First-principles data

[HISS+SOC] tetragonal ordered Ta2Mo0.5W2.5 (space group P4/mmm): calculated band gap = 0.00 eV